Simulation summary

An O atom (bonded to 1 Ga and 2 Zn; 2.54 Å from the defect) at an O vacancy holding two H (charge 0; as two H on metals; the missing O was bonded to 1 Ga and 3 Zn; nearest metals Ga at 1.7 Å, Zn at 2.2 Å, Zn at 2.4 Å, Zn at 2.5 Å and Zn at 3.3 Å) in a-GaZnO (Ga:Zn = 1:2) was studied in r²SCAN (remark: not checked against measurements; a learned potential made the glass; includes a lasting rearrangement of the glass; with the core hole its sign may differ), where its ΔEB(O 1s, initial state) with respect to the pristine-film O average equals -0.13 eV and its defect-induced initial-state shift in the O 1s binding energy of the same atom equals -0.02 eV. An O atom (neighbours Ga at 1.81 Å (which has 4 O), Ga at 1.90 Å (4 O), In at 2.13 Å (6 O); 3.4 Å from the defect) at an O vacancy (charge 0; the missing O was bonded to 1 In and 2 Ga; nearest metals In at 1.5 Å, Ga at 1.9 Å, In at 3.2 Å, Ga at 3.2 Å and Ga at 3.4 Å) in a-InGaO (In:Ga = 2:1) (1 eV broadening, energy scale calibrated to ZnO's measured peak) was studied in LAK with a full core hole on r2SCAN geometries (remark: such values missed their lab check; a learned potential made the glass; includes a lasting rearrangement of the glass), where its leading-edge position of the O K-edge XAS at σ_abs = 0.25 Mb equals 532.77 eV, its normalized first moment of the O K-edge XAS spectrum over 528–548 eV equals 538.63 eV, its location of the 1st of 2 maxima in the O K-edge absorption cross-section equals 534.7 eV and its O K-edge photoabsorption peak location (no. 2 of 2) equals 536.9 eV. A surface Ta atom (bonded to 10 Ta, and to 2 C and O of the adsorbate; level with the adsorbate-free surface's top heavy atom) beside the adsorbed product of the step W(CO)5* → W(CO)4* + CO* (earlier: W(CO)6 dissociates at its bond to CO) on bare Ta(110) (coverage 0.81 per nm²) was studied in r2SCAN on r2SCAN+rVV10 geometries (remark: the product may have lower forms), where its Q_Bader of Ta (ground state) equals 0.69 e and its Bader charge of Ta with the core hole (hole charge included) equals 0.00 e. Within HSE06 on r2SCAN geometries, an O atom (bonded to 1 Ga and 3 Zn; to 1 Ga and 2 Zn without the defect; 2.91 Å from the defect) at interstitial H (charge -1; as H on metal; nearest metals Zn at 1.6 Å, Zn at 1.8 Å, Ga at 3.1 Å, Ga at 3.2 Å and Zn at 3.3 Å) in a-GaZnO (Ga:Zn = 1:1) (remark: such values missed their lab check; a learned potential made the glass; usually not the lowest form at this charge) is found to have a ¹⁷O quadrupolar coupling constant C_Q of -1.78 MHz. Within LAK on r2SCAN geometries, an O atom (bonded to 2 In, 1 Ga and 1 Zn; 3.56 Å from the defect) at an O vacancy (charge +2; the missing O was bonded to 4 In; nearest metals In at 2.3 Å, In at 2.4 Å, In at 2.5 Å, In at 2.6 Å and Ga at 3.5 Å) in non-crystalline In–Ga–Zn oxide with [In]:[Ga]:[Zn] = 3:1:2 (remark: such values missed their lab check; a learned potential made the glass) is found to have a ¹⁷O quadrupolar coupling constant C_Q of 2.77 MHz. Within RPBE on rescaled r2SCAN geometries, a suspended (100)-oriented film, 0.43 nm in thickness, of ditungsten nitride (I4_1/amd) (2 atomic layers) (remark: not checked against measurements) is found to have an excess energy with respect to bulk at 0 K of 0.579 eV per atom and an excess energy per unit nominal surface area at 0 K of 1.62 J m⁻². Within HSE06+rVV10 on r2SCAN+rVV10 geometries, one Sn atom on free-standing monolayer 1H-WS2 with a vacancy of one W and all its six S neighbours (remark: the same calculation in r2SCAN+rVV10 missed its lab check; the empty opening is metastable) is found to have an Eb at the lowest-energy site, relative to the free atom (positive = bound) of 8.09 eV and a ΔE_min (ref. adatom on pristine sheet) of -7.10 eV. An O atom (neighbours Zn at 1.98 Å (which has 4 O), Zn at 2.00 Å (4 O), Zn at 2.03 Å (4 O), Zn at 2.04 Å (4 O)) in a-GaZnO (Ga:Zn = 1:5) (defect-free, quenched sample 4, 1 eV broadening, energy scale calibrated to ZnO's measured peak) was studied in r2SCAN with half a core hole (remark: such values missed their lab check; a learned potential made the glass), where its leading-edge position of the O K-edge XAS at σ_abs = 0.25 Mb equals 531.89 eV, its normalized first moment of the O K-edge XAS spectrum over 528–548 eV equals 538.54 eV, its location of the 1st of 3 maxima in the O K-edge absorption cross-section equals 535.2 eV, its O K-edge photoabsorption peak location (no. 2 of 3) equals 536.9 eV and its O K-edge XAS peak energy E_peak (3rd of 3) equals 542.4 eV. an O vacancy near the interface of ZrO2/SiO2 on Si(001) (2.8 Å into the amorphous ZrO2 from interface 3, the second interface of SiO2 with ZrO2, at a site bonded to 4 Zr) was studied in HISS (remark: one site in one model; a metastable level in HSE06; the glass itself may hold the carrier; the defect moves or rebonds away from this site; a lower structure may be missing; the same calculation in HSE06 missed its lab check), where its ε(+2/+1) − E_VBM, Si equals 1.33 eV. Within PBEsol ΔSCF on r2SCAN geometries, C on B's site next to interstitial H in h-BN (P63/mmc) (at the measured lattice, charge 0, atom: N with 2 B at 1.44 Å and 1 C at 1.48 Å, 1.5 Å from the defect) (remark: such values missed their lab check) is found to have a N 1s XPS chemical shift relative to the defect-free host of 0.43 eV. Within r2SCAN+rVV10, a C atom (in C7H9Ru; bonded to 3 H and C) of the adsorbed product of the step Ru(EtCp)2 → Ru(EtCp)* + EtCp* on pristine Ru(0001) (coverage 0.99 per nm²) (remark: the product may have lower forms) is found to have a d_min(C–H) of 1.09 Å, a longest C–H bond length of 1.10 Å, a r(C-C) of 1.52 Å and a vertical distance above the highest heavy atom of the adsorbate-free surface of 3.7 Å. An H atom (of a hydroxyl; nearest O at 0.983 and 1.80 Å; its O has Zn at 1.95 Å (which has 5 O), In at 2.10 Å (6 O)) at interstitial H (charge +1; as a hydroxyl; nearest metals Zn at 2.3 Å, In at 2.6 Å, Ga at 2.8 Å, Zn at 2.9 Å and Ga at 2.9 Å) in non-crystalline In–Ga–Zn oxide with [In]:[Ga]:[Zn] = 1:3:2 was studied in r²SCAN (remark: such values missed their lab check, which had only other elements; a learned potential made the glass; includes a lasting rearrangement of the glass), where its ²H C_Q equals 0.236 MHz and its asymmetry parameter of the nuclear quadrupole interaction equals 0.09. An ordered monolayer of the carboxylic acid C11H5F17O2 (R-COOH → RCOO* + ½ H2, R = 1H,1H,2H,2H-perfluorodecyl) on clean ZrN(100) surface (2.73 molecules per nm², 2 per cell) was studied in rev-vdW-DF2 (remark: not checked against measurements), where its ΔE_rxn per molecule (vs uncoated surface + gas, negative if favourable) equals -3.57 eV, its ΔE_rxn per unit area (vs uncoated surface + gas, negative if exothermic) equals -9.7 eV/nm² and its work function Φ of the uncoated substrate equals 2.73 eV. Within r²SCAN, a nitrogen–nitrogen defect pair (N_O–N_O) in A-type lanthanum(III) oxide (charge +2, at a 6-fold site of O and a 4-fold site of O, Cs symmetry, atom: one of the defect's two N, with 1 N and 4 La as neighbours) is found to have a largest eigenvalue of the on-site force-constant matrix (all other atoms held fixed) of 56.4 eV/Å², a second-largest eigenvalue of the single-atom Hessian (all other atoms frozen) of 10.2 eV/Å² and an on-site force constant along the softest direction (all other atoms fixed) of 3.87 eV/Å². the gas-phase oxidative addition Ru(cod)(CO)2 + CH3OH → RuH(CH3O)(cod)(CO)2 (cod: 1,5-cyclooctadiene) was studied in transition-state theory with Eckart tunneling on r2SCAN-D4//ωB97X-D3(BJ) (remark: the same calculation in ωB97M-V missed its lab check on rates; may be far slower at low pressure), where its log10 rate constant (cm3 molecule-1 s-1, 100 °C, high-P limit) equals -23.4, its log10 rate constant (cm3 molecule-1 s-1, 200 °C, high-P limit) equals -21.8, its log10 rate constant (cm3 molecule-1 s-1, 300 °C, high-P limit) equals -20.7 and its log10 rate constant (cm3 molecule-1 s-1, 400 °C, high-P limit) equals -19.8. F on O's site next to N on O's site in ZrSiO4 (I41/amd) (charge +1, spin 1/2, about Cs symmetry, nucleus: O with 1 Si at 1.63 Å and 2 Zr at 2.12 to 2.33 Å, 2.99 Å from the atom with the most spin, mean of 2 alike) was studied in HSE, where its p-projected spin magnetization within the atom's PAW sphere equals 0.009 electrons. A Zr atom (in C6H18N3Zr; bonded to 3 N, and to Ge of the surface) of the adsorbed product of the step Ge-H* + Zr(NMe2)4 → Ge-Zr(NMe2)3* + HNMe2 on (2×1)-reconstructed Ge(100) surface with each dimer atom capped by one H (coverage 0.78 per nm²) was studied in r2SCAN ΔSCF on r2SCAN+rVV10 geometries (remark: its lab check passed, but had no case like this; its calibration, in a metal, may not carry over; the product may have lower forms; less sure for a transition metal in a compound), where its binding energy Eb of the zirconium 3d5/2 level with respect to the vacuum level of the surface without adsorbates (calibrated to one measured line) equals 185.09 eV. a N3≡Ga• dangling bond near the SiO2/Al0.25Ga0.75N polar-face interfaces (0.6 Å into the Al0.25Ga0.75N from interface 1, the metal face, (0001), of Al0.25Ga0.75N against SiO2, total charge 0, reaction: among the atoms of Ga• + HCl, a step that breaks Ga-Cl, Ga-H, Ga-O and Cl-H and forms Al-Cl and O-H) was studied in RPBE (remark: one path at one site in one model; may include a change elsewhere in the stack; not checked against measurements), where its energy of reaction (final minus initial state) equals -1.08 eV. The reaction OH(surface) + 1/2 F2(g) → F(surface) + 1/2 O2(g) + 1/2 H2(g) on F-for-OH exchanged Si(111) (5.2 per nm²) starting from one OH on every top Si (1.15 nm² cell) was studied in rev-vdW-DF2//r2SCAN+rVV10 (remark: r2SCAN+rVV10 missed its lab check on metals), where its cumulative average reaction energy up to this coverage, starting from zero equals -0.58 eV. the gas-phase ion-pair formation e⁻ + SeCl(NMe2) → SeCl⁻ + NMe2⁺ (rearranged) + e⁻ was studied in CCSD(T)//ωB97X-D3(BJ) (remark: not checked against measurements), where its thermochemical threshold Eth(0 K) equals 5.69 eV. Within DD-PBE0 on HSE06 geometries, an oxygen–zirconium defect pair (O_N–Zr_Al) in w-aluminium nitride (charge -1, spin 1/2, about Cs symmetry, nucleus: Zr with 1 O at 2.11 Å and 4 N at 2.11 to 2.80 Å, part of the defect and with the most spin) (remark: hardly checked against measurements for such a metal; the orbital term is left out, and may be large; the isotropic part lacks core polarization) is found to have a b(⁹¹Zr) (axial hf coupling, A∥ = a + 2b) of 15.4 MHz. Within r²SCAN, niobium diffusing by the vacancy mechanism in Al3Ru2 (I4/mmm) (starting from Nb on Ru's site and a vacancy of Ru, whose lowest pair has Nb moved to Al's site) is found to have a niobium Bader net charge in the minimum-energy state of 0.36 e, a magnetic moment of Nb in the lowest-energy state of 0 μB, a relaxation volume in the lowest-energy state of 6.9 Å^3, a shortest Nb–Ru interatomic distance in the most stable configuration of 2.51 Å and a shortest Nb–Al interatomic distance in the most stable configuration of 2.72 Å. Within r2SCAN+rVV10, an isolated slab with 6 metal-atom layers built from bulk ferroelectric Pca21 ZrO2 in the (001) orientation (polar axis c, 1×2 cell, with 2 × (OH⁻ added on the positive face and H⁺ added on the negative face), doped with 1 La for Zr and 1 interstitial H per 53 Å² cell, dopants in the middle layers) (remark: not checked against measurements; includes a rearrangement of a face) is found to have a dissolution energy of hexagonal La2O3 together with H2O (displaced host cations form monoclinic ZrO2) of -0.152 eV per La. Within RPBE ΔSCF on r2SCAN+rVV10 geometries, a Ru atom (in O3Ru; bonded to 3 O, and to Si and 2 Co of the surface) of reacted RuO4 (split into O3Ru (on Co and Si) and O (on Co and Si)) on clean Si-Co-Si trilayer-terminated CoSi2(111) (coverage 0.91 per nm²) (remark: not checked against measurements; other products may be lower; less sure for a transition metal in a compound) is found to have a Ru 3d5/2 BE shift from Ru with 4 bonded O neighbors in RuO4 vapor (WF of the adsorbate-free surface added) of -9.88 eV. H3PO4-mediated Ge–O bond cleavage in Ge(GeH3)3–OGeH3 in water, a cluster model of germanium's native oxide (3 further explicit waters, etchant at 1 mol/L, an alternative to the lowest path found, direct path with no adduct) was studied in r2SCAN-D4/SMD//B3LYP-D4 (remark: this method missed its lab check), where its Gibbs free energy barrier at 25 °C (largest rise from the reactants or any preceding minimum) equals 61.8 kJ/mol. lone calcium atom on a free-standing one-layer 1H-WSe2 membrane with a top-side Se vacancy dimer was studied in rev-vdW-DF2 on r2SCAN+rVV10 geometries (remark: not checked against measurements; assumes that the spin changes freely), where its top-to-bottom penetration barrier (Eb) from the as-landed adsorbed state equals 4.99 eV and its through-layer migration barrier for an atom landing on the lower face, relative to its landing site equals 3.79 eV. Within LAK ΔSCF on r2SCAN geometries, an O atom (neighbours Ga at 1.96 Å (which has 4 O), Zn at 1.97 Å (4 O), Zn at 2.14 Å (4 O), Zn at 2.14 Å (4 O); 1.78 Å from the defect) at an O vacancy (charge +2; the missing O was bonded to 1 Ga and 3 Zn; nearest metals Ga at 1.8 Å, Zn at 2.0 Å, Zn at 2.3 Å, Zn at 2.5 Å and Ga at 2.9 Å) in non-crystalline In–Ga–Zn oxide with [In]:[Ga]:[Zn] = 1:1:4 (remark: not checked against measurements; a learned potential made the glass; without the cell's charged background, about 0.2 eV higher per unit of positive charge) is found to have a ΔBE(O 1s) relative to the O mean in the defect-free film of 0.65 eV. Iridium at the germanium position in alpha-quartz germanium oxide (P3_121) was studied in r²SCAN (remark: this charge state isn't settled), where its nearest-neighbour Ir–O distance, charge state -3 equals 1.90 Å and its distance of the Ir atom from the lattice site, charge -3 equals 0.68 Å. a near-interface Si dangling bond with three Si back-bonds at HfSiO4/Si(001) (0.6 Å into the Si from interface 1, the upper (001) face of Si against HfSiO4, total charge +1, reaction: Si-H + H in a bond of the channel → bare Si + H2) was studied in r²SCAN (remark: one path at one site in one model; the H2 is bound to the site; the reactants have a lower arrangement; the same calculation in HSE06 missed its lab check), where its energy of the initial state with respect to a lone neutral dangling bond, a free H2 molecule and a hole at the Si VBM equals -0.16 eV. Ge-doped α-Ga2O3 (space group R-3c), 1.56% Ge on the Ga sublattice, 6.5×10²⁰ cm⁻³ (periodic array of neutral dopants, at the undoped r2SCAN lattice, no spin-orbit coupling) was studied in TASK on r2SCAN geometries (remark: not checked against measurements), where its n/ND equals 1. Within HSE, an As monovacancy near the interface of HfO2-capped, Ga-terminated GaAs(001) (1.8 Å into the GaAs from interface 1, the upper cation-terminated (001) face of GaAs against HfO2, at a site bonded to 4 Ga, Fermi level at the VBM of GaAs, against grey As) (remark: one site in one model; includes a wider rearrangement of the stack; not converged with the cell's size; not checked against measurements) is found to have an E_form(q = -2) of 5.53 eV. Within r²SCAN, an extra Ni atom in amorphous Ta3N5 (Fermi level at mid-gap) (remark: not checked against measurements; a learned potential made the glass) is found to have a minimum-energy charge state q of 2 e.